RbVBP2O8(OH) (space group P21/c) was studied in r²SCAN+U, where its 300 K effective density of valence-band states N_V equals 4.7e+20 cm^-3, its energy separation to the next valence band of the same spin equals 0.00 eV and its energy spacing ΔE between the α- and β-spin valence-band tops equals 1.90 eV.

Within r²SCAN+rVV10, TlAuPuSe3 (thallium gold plutonium selenide) (space group Cmcm, no. 63) is found to have a 300 K effective density of valence-band states N_V of 4.1e+19 cm^-3, an energy separation to the next valence band of the same spin of 0.01 eV and an energy spacing ΔE between the α- and β-spin valence-band tops of 0.10 eV.

CuV3P4O16 (space group Pm, no. 6) was studied in r²SCAN+U, where its 300 K effective density of valence-band states N_V equals 2.2e+20 cm^-3, its energy separation to the next valence band of the same spin equals 0.11 eV and its energy spacing ΔE between the α- and β-spin valence-band tops equals 1.07 eV.

Within r2SCAN meta-GGA, Ce2Te4O11Cl2 (space group P-1, no. 2) is found to have a 300 K effective density of valence-band states N_V of 3.5e+19 cm^-3 and an energy offset between the first and second valence bands of 0.13 eV.

Within r2SCAN meta-GGA, KEuCu2F8 (space group I422) is found to have a 300 K effective density of valence-band states N_V of 2.3e+21 cm^-3, an energy separation to the next valence band of the same spin of 0.00 eV and an energy spacing ΔE between the α- and β-spin valence-band tops of 0.02 eV.

Within r²SCAN+U, NaNiF4 (sodium nickel fluoride) (space group P21/c, no. 14) is found to have a 300 K effective density of valence-band states N_V of 2.6e+20 cm^-3, an energy separation to the next valence band of the same spin of 0.46 eV and an energy spacing ΔE between the α- and β-spin valence-band tops of 0.35 eV.

CrCl3·6H2O (space group C2/c) was studied in r²SCAN+U+rVV10, where its 300 K effective density of valence-band states N_V equals 8.1e+20 cm^-3, its energy separation to the next valence band of the same spin equals 0.00 eV and its energy spacing ΔE between the α- and β-spin valence-band tops equals 0.56 eV.

Rb2PbPuBr8 (rubidium lead plutonium bromide) (space group P2/m, no. 10) was studied in r²SCAN+rVV10, where its 300 K effective density of valence-band states N_V equals 2.4e+20 cm^-3, its energy separation to the next valence band of the same spin equals 0.19 eV and its energy spacing ΔE between the α- and β-spin valence-band tops equals 0.01 eV.